Simulation summary

| compound | symmetry | system | theory | n_film(633 nm) | extinction coefficient k of the film at 633 nm |
|---|---|---|---|---|---|
| Bi₇O₂₄Ti₆Y | P1, triclinic | gap: own, wavelength: 633, pitch: 285, height: 316 | r2SCAN, with independent particles | 2.61 | 0.00 |